HgZn₂SbI₃ (space group Pmm2, No. 25) by r²SCAN+rVV10, without spin-orbit coupling -> average electron effective mass 0.21 m₀
CaCeP₂ (space group I4₁/amd, No. 141) by HSE06 hybrid DFT -> calculated band-gap energy 1.02 eV